DFT results

Task: estimate the LDA result for Ir2Ti [Pnma, orthorhombic].
Answer: density of states within about 0.4 eV of the Fermi level 0.651 states/eV per atom

Q: What does r²SCAN give for a neutral Zn monovacancy (6-fold site) in Ba2In2Zn3 [C2/m, monoclinic] (28-atom supercell, referenced to the pure elements)?
A: The formation energy is 0.70 eV.

Q: What does HSE give for a (010)-oriented In3S2Se2 surface [C2/m, monoclinic] (3.9-Å-thick slab)?
A: The work function is 5.57 eV.

Q: What does GGA-PBEsol give for Cu at the Ni position in BaCo3NiO8 [R-3m, rhombohedral] (on 1 of 4 sublattice sites) (remark: doubtful)?
A: The calculated gap between filled and empty levels is 0.000 eV.

Q: What does r²SCAN+SOC give for a (010)-oriented HfMg3N6Ti2 surface [C2/m, monoclinic] (13.8-Å-thick slab) (remark: doubtful: it includes the strain energy of another functional's geometry)?
A: The surface energy is 2.64 J/m².

Q: What does PET-OMAD-S+D3(BJ) (machine-learned potential) give for P at the S position (site 1 of 3) in MoSTe [P3m1, trigonal] (on 1 of 12 sublattice sites)?
A: The substitution energy is 1.18 eV.

Q: What does optB88-vdW give for a (010)-oriented Ge6Mo2W surface [Immm, orthorhombic] (4.1-Å-thick slab)?
A: The work function is 4.65 eV.

Q: What does HSEsol+SOC give for HfTi2O [Cmmm]?
A: The calculated band gap is 0.00 eV.

Task: estimate the MACE-MPA-0+D3(BJ) (machine-learned potential) result for a neutral Cu interstitial defect in Cs2HSbSn [P-1, triclinic] (30-atom supercell, referenced to the pure elements).
Answer: formation energy 1.28 eV

Task: estimate the LDA result for AgF8GaNi2 [Cmmm, orthorhombic].
Answer: largest spin moment on one atom 1.622 μB

Task: estimate the GGA-PBEsol result for Ti substituting for Sr in SrWO4 [C2/c] (1 in 4).
Answer: lattice constant a 7.301 Å, lattice constant b 11.53 Å, lattice constant c 5.211 Å, mean distance from the doped site to its 8 nearest neighbours 2.433 Å and change in volume per atom -6.901 %

Q: What does HSE give for Li2CdSiSe4 [I-42m]?
A: The volume is 23.9 Å³ per atom.

Task: estimate the r²SCAN+D3(BJ)-ATM result for InLuPd6Sc3Y [Imm2, orthorhombic].
Answer: volume 18.5 Å³ per atom

Task: estimate the r²SCAN+D3(BJ)-ATM result for C6MoNb2Ta9 [P3m1, trigonal] (middle one of the dopant pairs) (remark: doubtful: the reference from which the result counts may be unsound).
Answer: interaction energy of the pair (negative for attraction) -0.093 eV

Q: What does SCAN+rVV10 give for a neutral C vacancy (site 3 of 5) in Si8C7Ge [Pmm2] (32-atom cell, from the pure elements) (remark: doubtful: it includes the strain energy of another functional's geometry)?
A: The formation energy is 2.35 eV.

Task: estimate the HISS result for the (101) surface of Sc4NbCo5 [P4/mmm] (12.1 Å film) (remark: doubtful: it includes the strain energy of another functional's geometry).
Answer: surface energy 2.16 J/m²

Task: estimate the HSE result for the (100) surface of Fe4Ni5 [I4/mmm] (11.3 Å film).
Answer: work function 4.10 eV

Q: What does PBEsol+DMFT give for a neutral B interstitial defect in AuNiSb [F-43m, cubic] (24 atoms/cell)?
A: The largest lasting moment of a d shell in the paramagnet is 0.064 μB and the largest instantaneous moment of a d shell is 0.964 μB.

Task: estimate the HSE12s result for neutral antisite Ag on the Pt sublattice in Ag2Ba4Pt [P-1, triclinic] (35 atoms/cell).
Answer: density of states within about 0.4 eV of the Fermi level 0.577 states/eV per atom

Q: What does rVV10 give for Se substituting for S (site 2 of 4) in Nb2MoVS8 [P-6m2] (1 in 24)?
A: The substitution energy is 0.47 eV.

Task: estimate the HSE result for Cd at the Cu position in eta-carbide-type Cu2OTi4 (on 1 of 8 sublattice sites).
Answer: density of states within about 0.4 eV of the Fermi level 0.347 states/eV per atom, spin polarisation near the Fermi level -9.98 %, net spin moment of the cell 10.18 μB and largest spin moment on one atom 0.504 μB

Task: estimate the GGA-PBEsol result for a (010)-oriented AsBaSb surface [P21/m, monoclinic] (8.5-Å-thick slab).
Answer: work function 3.38 eV

Q: What does r²SCAN give for Au4Ag3Cd2 [C2/m]?
A: The calculated band gap is 0.00 eV.

Task: estimate the MS2 result for a (110)-oriented AsRhTi surface [F-43m, cubic] (6.2-Å-thick slab) (remark: doubtful: it includes the strain energy of another functional's geometry).
Answer: surface energy 1.93 J/m²

Task: estimate the r²SCAN result for W at the Pt position in Ba2CoO6Pt [I4/mmm, tetragonal] (on 1 of 4 sublattice sites) (remark: not the ground state; doubtful: the run may have ended in a false, metastable or unconverged electronic or spin state).
Answer: density of states within about 0.4 eV of the Fermi level 0.383 states/eV per atom, spin polarisation near the Fermi level -88.78 %, net spin moment of the cell 18 μB and largest spin moment on one atom 2.956 μB

Q: What does GGA-PBEsol give for Pb at the In position (next to 4 In and 3 Ni) in In14Ni3Pd3 [R3m, rhombohedral] (on 1 of 28 sublattice sites) (remark: doubtful: the k-mesh, or the interpolation on it, may be too coarse)?
A: The density of states within about 0.4 eV of the Fermi level is 0.245 states/eV per atom.

Task: estimate the r²SCAN result for a (11-20)-oriented C2ScSe2Y3 surface [P3m1, trigonal] (9.1-Å-thick slab).
Answer: calculated smallest direct gap 0.604 eV

Task: estimate the r²SCAN result for a neutral native B interstitial in AlBN2 [P-4m2, tetragonal] (32 atoms/cell).
Answer: largest shift of a host atom 0.819 Å

Task: estimate the r²SCAN result for the (110) surface of Mo5Ir4Rh [P4/mmm] (3.9 Å film).
Answer: work function 4.53 eV

Q: What does r²SCAN+rVV10 give for a (110)-oriented Co2GeZn surface [P4/mmm, tetragonal] (10.0-Å-thick slab)?
A: The work function is 4.94 eV.

Task: estimate the HSE result for Ge12Si3Sn [Pm, monoclinic].
Answer: calculated widest gap near the Fermi level 0.636 eV and calculated gap between filled and empty levels 0.636 eV

Task: estimate the HSE result for a (101)-oriented AlHf5Pb2 surface [I4/mcm, tetragonal] (7.4-Å-thick slab) (remark: doubtful: it includes the strain energy of another functional's geometry).
Answer: surface energy 1.62 J/m²